DFT results

Crystal	Theory	Remark	Energy relative to the bulk rutile (P42/mnm) phase [meV per cation]
bulk α-PbO2-type (Pbcn) TiO2	one-shot HSE06 on r²SCAN+rVV10 orbitals and geometries	not checked against measurements; these methods wrongly put other TiO2 phases below rutile	-8.7
bulk α-PbO2-type (Pbcn) SnO2	LDA on r²SCAN+rVV10 geometries	not checked against measurements	36.8